DFT results

Crystal	Space group	Method	Remark	Highest Γ-point phonon frequency [cm-1]
Ca2NiPtN	P4/mmm	DFT-r2SCAN	without LO-TO splitting	870
InAlSe3	C2/m	SevenNet-l3i5+D3(BJ) (machine-learned potential)	without LO-TO splitting	383